Computed values

Calculations on TiCu₂ intermetallic (space group P6/mmm, hexagonal) with r²SCAN yield a volumetric mass density of 6.32 g cm⁻³, an energy above the lowest-energy combination of other phases of 495 meV atom⁻¹, an energy of cohesion of 3.79 eV per atom and a total DOS at the Fermi energy of 0.94 per eV per atom. Calculations on the cadmium zirconium selenide Cd₂Zr₃Se₈ (space group R3̄m, rhombohedral) with r2SCAN+rVV10 yield a volumetric mass density of 5.45 g cm⁻³, an energy above the lowest-energy combination of other phases of 108 meV atom⁻¹ and an energy of cohesion of 4.45 eV per atom.